Computed values

- low quartz (silicon dioxide), mercury replacing silicon (HgSi), net spin 1 μB at charge -1 and 0 μB at charge -2, in a metastable form at charge -1: DD-r2SCAN ε(−/2−) − E<sub>v</sub> 5.48 eV, E<sub>c</sub> − ε(−/2−) 5.10 eV
- the gas-phase dissociative ionization e⁻ + MoMe(CO)2 → MoMe(CO)⁺ + CO + 2 e⁻: ωB97M-V//ωB97X-D3(BJ) (remark: not checked against measurements) thermochemical threshold at 0 K 8.25 eV
- wurtzite AlN(0001) sandwiched between short-circuited B-terminated TiB<sub>2</sub>(0001) electrodes, 8 cation planes thick, AlB2-type TiB2 strained to fit the film, abrupt single-domain model: PBEsol in Quantum ESPRESSO on r2SCAN+rVV10 geometries (remark: the same calculation in HSE06 missed its lab check) conduction-band offset from the electrode Fermi level (P away from the interface) 1.61 eV, n-type Schottky barrier with polarisation pointing towards the interface 2.80 eV, hole Schottky barrier height with polarization pointing away from the interface 2.62 eV, depth of the valence-band maximum below the electrode Fermi level (P toward the interface) 1.43 eV
- an extra Mn atom in amorphous SiO2, charge +3, mean over cells' lowest sites: DFT (r2SCAN) (remark: a learned potential made the glass) Q<sub>B</sub>(Mn) 1.81 e, net spin magnetization 4 Bohr magnetons
- bare Ru(0001), tetrakis(dimethylamido)hafnium adsorbed on a full inhibitor layer of trimethoxy(propyl)silane (bound by Si(nPr)(OMe)3 → SiC6H15O3* + ½ H2; 1.9 per nm²), 1.57 nm² cell: transition-state theory on r2SCAN+rVV10 (remark: not checked against measurements; with estimated vibrations) Arrhenius activation energy of molecular desorption at 250 °C 0.67 eV, log10 of the pre-exponential factor for molecular desorption in s⁻¹ at 250 °C 19.1, log10 of the molecular desorption rate constant in s⁻¹ at 150 °C 11.0, log10 of the molecular desorption rate constant in s⁻¹ at 250 °C 12.6
- Cl transfer to the surface (SiCl<sub>2</sub>* → SiCl* + Cl*) on the Si-terminated C54-TiSi<sub>2</sub>(111) slab with a preadsorbed Si adlayer of 17.6 atoms nm⁻², 1.36 nm² cell: harmonic transition-state theory on r2SCAN+rVV10//rev-vdW-DF2 (remark: the same calculation in rev-vdW-DF2 missed its lab check on clean surfaces' barriers; the layer has a lower arrangement that the search missed; the surface itself rearranges; the layer rearranges into a lower form than its reference; the search may have missed a lower arrangement of the layer) log10 of the probability of reaction per surface impingement from the gas at 300 °C 0.0
- amorphous InGaZnO4 of low density (5.53 g/cm³), O atom (bonded to 3 In and 1 Zn at 2.04 to 2.28 Å), defect-free, quenched sample 4: DFT (r2SCAN) (remark: such values missed their lab check; a learned potential made the glass) C_Q (e²qQ/h) of ¹⁷O 3.51 MHz, electric-field-gradient (EFG) asymmetry η 0.21
- InN (indium(III) nitride) (P6<sub>3</sub>mc, #186), Ca on In's site at the inversion domain boundary of the type IDB* on (10-10), charge -1: DFT (r2SCAN) net atomic charge of Ca from Bader analysis, site nearest the fault plane 1.48 e, d<sub>min</sub>(Ca–X) at the site nearest the fault plane, X = any neighboring atom 2.284 Å, Q<sub>Bader</sub>(Ca), far from the fault 1.47 e, d<sub>NN</sub>(Ca) far from the fault 2.295 Å
- C (carbon) (Fd-3m, #227), substitutional fluorine dopant (FC), charge +1, no free-carrier scattering: HSE06 (partly with r2SCAN force constants) + T-matrix and Boltzmann transport (remark: the same calculation in r2SCAN missed its lab check on dopants that give free carriers; rough, as it's largely extrapolated to long waves; from a small supercell, whose images affect the defect strongly) phononic thermal conductivity at 300 K with 1 × 10²¹ defects per cubic centimetre 230 W/(m K)
- fluorinated (0001) surface of wurtzite ZnO (5.6 bridging fluorine atoms per nm²) after exchanging 0.9 oxygen atoms per nm² for 2 fluorine atoms apiece, removal of one surface atom as ZnF2(g), 1.08 nm² cell: RPBE//r2SCAN+rVV10 (remark: not checked against measurements; a rebuilt layer, which a real surface needn't reach; an upper bound; the polar slab has an unscreened field) energy cost of removal at the easiest site found, with any ligands abstracted from the surface 2.70 eV
- wurtzite AlN alloyed with Zn and Si at 8.33% and 8.33% of the cation sites, respectively, (0001) film at +3% biaxial strain, one quasi-random Al40Zn4Si4N48 cell: DFT (PBEsol) (remark: not checked against measurements) cell parameter a 3.202 Å, unit-cell edge c 4.898 Å
- amorphous In-Ga-Zn oxide (In:Ga:Zn = 1:3:2), O atom (bonded to 2 Ga and 1 Zn at 1.84 to 2.00 Å), defect-free, quenched sample 7: LAK on r2SCAN geometries (remark: such values missed their lab check; a learned potential made the glass) C_Q (e²qQ/h) of ¹⁷O 3.86 MHz
- AlP (F-43m), slip by 1/2[1-10] on (111), in the glide set: PBEsol on r2SCAN geometries (remark: not checked against measurements) γ<sub>usf</sub> with in-plane atomic positions held fixed and relaxation along the plane normal 4144 mJ/m²
- amorphous In-Ga-Zn oxide (In:Ga:Zn = 1:3:6), hydroxyl's H at interstitial H (charge -1; with two electrons trapped on metals): HSE06 on r2SCAN geometries (remark: such values missed their lab check, which had only other elements; a learned potential made the glass; some sites may ionize in a larger cell; some sites include a lasting rearrangement of the glass; most sites are probably less stable than at charge +1) ²H nuclear quadrupole coupling constant C_Q (mean absolute value, 16 sites) 0.248 MHz, lowest absolute value of C_Q(²H) across 16 sites 0.185 MHz, max. absolute ²H QCC (C_Q, 16 sites) 0.304 MHz, ²H NQCC (C_Q) magnitude scatter (1σ, N = 16 sites) 0.037 MHz, ²H C_Q magnitude (mean of the 6 sites on O bonded to 1 Ga and 2 Zn) 0.240 MHz, size of the quadrupole coupling C_Q of ²H (mean over the 3 sites where its O is bonded to 2 Zn) 0.248 MHz
- amorphous Si<sub>3</sub>N<sub>4</sub> surface with 4.3 NH<sub>2</sub> nm⁻² and 4.3 NH nm⁻², reaction NH2* + phenol → OPh* + NH3, 1.16 nm² cell, gas at 10 Pa: transition-state theory on rev-vdW-DF2//r2SCAN+rVV10 (remark: this method missed its lab check on sticking probabilities; its edge-sharing tetrahedra may be unusually reactive; one patch of a glass that a learned potential made; the slab has a lower form; with estimated vibrations) log10 of net reaction events per site per second at 150 °C, disregarding competing reactions -3.5, log10 of net reaction events per site per second at 250 °C, disregarding competing reactions -3.1, log10 of net reaction events per site per second at 350 °C, disregarding competing reactions -2.8, log10 of net reaction events per site per second at 450 °C, disregarding competing reactions -2.5
- alpha-Al<sub>2</sub>O<sub>3</sub> (0001) bearing 15.3 bridging OH per nm², with 10.2 OH per nm² replaced by F, 1.37 nm² cell: r2SCAN+rVV10 mean net atomic charge (Bader) of added F with 2 Al neighbors -0.90 e, average F–Al distance for added F with 2 bonded Al neighbours 1.823 Å
- polar orthorhombic (Pca21) HfO<sub>2</sub> with Ba on 9.38% of the cation sites and compensating vacancies on 4.69% of the O sites, stress-free, one quasi-random Hf29Ba3O61 cell, uniform polarization reversal with oxygen crossing the cation planes, through Pbcm: DFT (r2SCAN) (remark: not checked against measurements; a more distorted form of the stress-free polar phase is lower; includes an atom's hop to another site) polarization reversal barrier 108.4 meV per formula unit, energy of the switched state referenced to the as-built state, dopants staying on the same sites -66.6 meV per formula unit, ½ΔP on switching, c-axis component 66.2 μC/cm2
- rutile TiO2 with 3 Ga for Ti and 1 interstitial Ga in 12 formula units, lowest arrangement found, stress-free, space group P1, the ideal rutile cell's axes a ≤ b: r2SCAN+rVV10 (remark: this method missed its lab check; the rutile cell can't hold a distortion that may lower it; undoped rutile TiO2 comes out much too soft) frequency of the a-polarised soft phonon 118 cm^-1, polar soft-mode frequency ω<sub>SM</sub> along b 77 cm^-1, soft-mode frequency (E ∥ c) 77 cm^-1, ratio of the soft-mode dielectric strength to the ionic permittivity along a 0.21, relative weight of the soft mode in the phonon part of the permittivity (E ∥ b) 0.18, fraction of the c-axis ionic permittivity due to the soft mode 0.22
- GaN (P63mc), wurtzite structure, in shear on (11-22) along [-1-123], other stresses relaxed: RPBE (remark: the same calculation in r2SCAN missed its lab check) ideal shear strength (ISS) taken as the first peak in true stress 18.8 GPa
- diamond cubic Si (Fd-3m), As on Si's site next to Pt on Si's site, charge 0, spin 1/2, about Cs symmetry, nucleus: Si with 1 Pt at 2.31 Å and 3 Si at 2.33 to 2.39 Å, 2.31 Å from the atom with the most spin: hybrid DFT (HSE06) (remark: rough, as it's sensitive to the k-mesh; the isotropic part lacks core polarization) ²⁹Si principal hyperfine coupling constant (smallest in magnitude) 15.1 MHz, median-magnitude eigenvalue of A(²⁹Si) 15.3 MHz, ²⁹Si HF tensor principal value A<sub>ii</sub> (largest in magnitude) 16.0 MHz
- additional B atom in a-MoN, in one cell, at the most stable site, with nearby atoms N 1.46, N 1.50, Mo 2.30, Mo 2.41, Mo 2.48, Mo 2.51, Mo 2.56, Mo 2.61 Å away: DFT (r2SCAN) (remark: a learned potential made the glass) QTAIM charge on B 1.02 e, rough estimate of the partial volume of boron 1.4 Å3, displacement of the most displaced host atom (N) 0.35 Å
- a Si dangling bond (backed by three O) near the interface of SiO2 on the polar faces of 4H-SiC, 4.6 Å into the amorphous SiO2 from interface 1, the Si face, (0001), of 4H-SiC against SiO2, total charge 0, reaction: Si-H + HCl → Si-Cl + H2: HSE06 + transition-state theory with a kT/h prefactor (remark: one path at one site in one model; an end point may not be fully relaxed; the products have a lower arrangement; not checked against measurements) log10 of the ZPE-corrected reverse rate constant in s⁻¹ at 125 °C -16.3, log10 of the ZPE-corrected reverse rate constant in s⁻¹ at 400 °C -4.1
- the gas-phase dissociative electron attachment e⁻ + C6H5I → Ph + I⁻, parent molecule: iodobenzene: ωB97M-V//ωB97X-D3(BJ) (remark: not checked against measurements) thermochemical threshold at 0 K -0.10 eV
- the reaction 3 Rh(CH2CHCH2)(CO)2(g) + 8 SiH2I2(g) → Rh3Si4(s) + 4 SiI4(g) + 3 CH3CHCH2(g) + 6 CO(g) + 13/2 H2(g): rev-vdW-DF2 (remark: this method missed its lab check, putting depositions too far uphill) electronic energy change of the reaction, ΔE -3.64 eV, Gibbs reaction energy at 200 °C, all gases at 1 bar each -8.23 eV, Gibbs reaction energy at 300 °C, all gases at 1 bar each -9.13 eV, Gibbs reaction energy at 400 °C, all gases at 1 bar each -10.02 eV